First-principles data

| compound | functional | remark | log10 of the desorption rate constant in s⁻¹ at 200 °C | log10 of the desorption rate constant in s⁻¹ at 300 °C | log10 of the desorption rate constant in s⁻¹ at 400 °C |
|---|---|---|---|---|---|
| CH3Br adsorbed on the Mo (321) facet | detailed balance with unit sticking on optB88-vdW//rev-vdW-DF2 | the same calculation in rev-vdW-DF2 missed its lab check on binding energies | 4.4 | 6.1 | 7.4 |
| MoOI2 adsorbate on the silicon-terminated (112) face of tetragonal-phase MoSi2 | detailed balance with unit sticking on optB88-vdW//rev-vdW-DF2 | the same calculation in rev-vdW-DF2 missed its lab check on binding energies; some starts fell apart, so it may be short-lived | -27.5 | -19.4 | -13.7 |